Simulation summary

According to r²SCAN, a neutral vacant aluminum site (Va_Al) (next to 4 P) in orthorhombic ordered AlP₀.₇₅As₀.₂₅ in Pmm2 (32-atom supercell, elemental reference states) has a defect formation enthalpy ΔHf of 5.45 eV.
At the rev-vdW-DF2 level, a neutral vacant oxygen site (Va_O) (site 3 of 3) in monoclinic AgInO₈Se₂ in C2/m (36-atom supercell, elemental reference states) (remark: doubtful: it includes the strain energy of another functional's geometry) shows a defect formation enthalpy ΔHf of 1.08 eV.
At the GGA-PBEsol level, a neutral vacant nitrogen site (Va_N) (site 4 of 5) in monoclinic Al₅GaN₅P in Cm (36-atom supercell, elemental reference states) shows a defect formation enthalpy ΔHf of 5.53 eV.
According to r²SCAN, a neutral vacant oxygen site (Va_O) in cubic barium zirconium ruthenium oxide Ba₂ZrRuO₆ in Fm3̄m (30-atom supercell, elemental reference states) has a defect formation enthalpy ΔHf of 4.67 eV.
According to HSE, a neutral O interstitial in ScPt2Sn in P63/mmc (32-atom cell, from the pure elements) (remark: doubtful: it includes the strain energy of another functional's geometry) has a defect formation enthalpy ΔHf of -1.40 eV.
At the SevenNet-0 (machine-learned potential) level, the neutral zirconium self-interstitial (Zrᵢ) in trigonal zirconium carbide Zr₂C in P3̄m1 (27-atom supercell, C-rich conditions) shows a defect formation enthalpy ΔHf of 5.10 eV.
At the LDA level, the neutral oxygen self-interstitial (Oᵢ) in monoclinic hafnium tin oxide HfSn₃O₈ in Cm (36-atom supercell, elemental reference states) (remark: doubtful: it includes the strain energy of another functional's geometry) shows a defect formation enthalpy ΔHf of 0.73 eV.
According to GGA-PBEsol, a neutral hydrogen interstitial defect (Hᵢ) in triclinic Mg-La-Pd compound Mg₁₀LaPd₂ in P1̄ (26-atom supercell, elemental reference states) (remark: doubtful: it relaxed to a cell whose proportions differ from the given one's by over 8%) has a defect formation enthalpy ΔHf of -0.33 eV.
According to MACE-MPA-0 (machine-learned potential), a neutral Ni vacancy in Nb6NiCu in I4/mmm (32-atom cell, from the pure elements) has a defect formation enthalpy ΔHf of 2.19 eV.
According to r²SCAN, a neutral Mo vacancy in Mo2Ru3Si3Ge2 in P2/m (30-atom cell, from the pure elements) has a defect formation enthalpy ΔHf of 0.50 eV.
According to GGA-PBEsol, a neutral Au interstitial in AcAuAsH in P3m1 (32-atom cell, from the pure elements) has a defect formation enthalpy ΔHf of 2.15 eV.
At the PET-MAD-S 1.6 (machine-learned potential) level, a neutral S vacancy (site 2 of 2) in Cd2Zn2S3Se in Fmm2 (32-atom cell, from the pure elements) shows a defect formation enthalpy ΔHf of 3.18 eV.
At the GGA-PBEsol level, a neutral vacant tin site (Va_Sn) (site 2 of 2) in trigonal calcium tin oxide Ca₉Sn₃O₂ in P3̄m1 (28-atom supercell, elemental reference states) shows a defect formation enthalpy ΔHf of 3.98 eV.
According to HSE, a neutral tungsten antisite on the iridium site (W_Ir) in orthorhombic iridium tungsten oxide IrWO₅ in Amm2 (28-atom supercell, elemental reference states) (remark: doubtful: it includes the strain energy of another functional's geometry) has a defect formation enthalpy ΔHf of -5.65 eV.
At the BEEF-vdW level, a neutral H interstitial in Cd2ZnSSe2 in P3m1 (36-atom cell, from the pure elements) (remark: doubtful: it includes the strain energy of another functional's geometry) shows a defect formation enthalpy ΔHf of 2.18 eV.
At the r²SCAN level, a neutral Sc vacancy (site 5 of 6) in YSc6InN8 in R3m (48-atom cell, from the pure elements) shows a defect formation enthalpy ΔHf of 10.09 eV.
According to r2SCAN+D3(BJ), a neutral vacant zinc site (Va_Zn) (4-fold site) in tetragonal ordered Mg₀.₅Zn₁.₅LaAl₂ in P4̄m2 (30-atom supercell, elemental reference states) (remark: doubtful: it includes the strain energy of another functional's geometry) has a defect formation enthalpy ΔHf of 2.42 eV.
At the PET-OMat-S (machine-learned potential) level, a neutral S vacancy (site 2 of 10) in V3S5 in P1 (32-atom cell, V-rich) shows a defect formation enthalpy ΔHf of 1.29 eV.
According to GGA-PBEsol, a neutral lanthanum antisite on the magnesium site (La_Mg) in tetragonal magnesium lanthanum platinum germanide MgLaPtGe₂ in I4̄m2 (25-atom supercell, elemental reference states) has a defect formation enthalpy ΔHf of 1.20 eV.
According to r²SCAN, the neutral scandium self-interstitial (Scᵢ) in tetragonal Sc-Ti-Al compound ScTi₂Al₄ in I4/mmm (28-atom supercell, elemental reference states) has a defect formation enthalpy ΔHf of 2.30 eV.
According to WC, a neutral Pd-on-In antisite in SrPd4In in F-43m (24-atom cell, from the pure elements) (remark: doubtful: it includes the strain energy of another functional's geometry) has a defect formation enthalpy ΔHf of 1.49 eV.
According to LDA, a neutral hydrogen interstitial defect (Hᵢ) in orthorhombic FSeY in Pnma (24-atom supercell, elemental reference states) (remark: doubtful: it includes the strain energy of another functional's geometry) has a defect formation enthalpy ΔHf of 1.67 eV.
According to r2SCAN+rVV10, a neutral vacant cobalt site (Va_Co) in tetragonal Mn-Co-Pt compound MnCoPt₆ in P4/mmm (32-atom supercell, elemental reference states) (remark: not the ground state; doubtful: it includes the strain energy of another functional's geometry) has a defect formation enthalpy ΔHf of 1.28 eV.
According to r²SCAN, a neutral vacant oxygen site (Va_O) (3-fold site) in β-CdO₄U (24-atom supercell, elemental reference states) has a defect formation enthalpy ΔHf of 3.80 eV.